formula  symmetry  functional  remark  magnetic moment [μB/atom]
monoclinic CaTb<sub>2</sub>Mg<sub>2</sub>Ni<sub>3</sub>  Cm  DFT (r2SCAN)  4f moments left out  0.00
rhombohedral ScRh<sub>4</sub>Tl<sub>4</sub>  R-3m  DFT (r2SCAN)  -  0.00
monoclinic Be<sub>7</sub>Te<sub>5</sub>Se<sub>2</sub>  C2  hybrid DFT (HSE06)  -  0.00
rhombohedral ScGaS<sub>3</sub>  R-3m  HSE06+D3  -  0.00
tetragonal CsPt<sub>2</sub>P<sub>2</sub>  I4/mmm  r2SCAN+rVV10  -  0.00
monoclinic K<sub>3</sub>ScBr<sub>6</sub>  C2  r2SCAN+rVV10  -  0.00
Ni3ZnC  Pm-3m  DFT-PBEsol  -  0.00
CaLaNi4  R-3m  DFT (r2SCAN)  -  0.00
tetragonal LiRu<sub>2</sub>Al<sub>3</sub>  P4/mmm  r2SCAN+rVV10  -  0.00
orthorhombic LaAcPtGe  Amm2  DFT (r2SCAN)  -  0.00
hexagonal IrSeI  P6<sub>3</sub>mc  vdW-DF3-opt2  -  0.00
GdSCl  Pmmn  r2SCAN+rVV10  -  0.00
chalcopyrite MgGeAs<sub>2</sub>  -  DFT (r2SCAN)  -  0.00
cubic IrBe  Pm-3m  DFT-PBE  -  0.00
monoclinic Li2SnO3  C2/c  DFT (r2SCAN)  -  0.00
rhombohedral RbKI  R3m  vdW-DF-cx  -  0.00
millerite-type NiSe  -  DFT (r2SCAN)  -  0.00
Rh3Te8  P2/m  DFT-PBEsol  -  0.00
In(TeO3)Cl  P21/c  HSE06+D3  -  0.00
Na2CeO3  C2/m  r2SCAN+rVV10  -  0.00
AgNbOF4  C2  r2SCAN+rVV10  -  0.00
monoclinic CaPb<sub>2</sub>TeO<sub>6</sub>  P2<sub>1</sub>/c  DFT (r2SCAN)  -  0.00
BaPtZn  P4/nmm  DFT (r2SCAN)  -  0.00
tetragonal LiBeAs  P4/nmm  r2SCAN+rVV10  -  0.00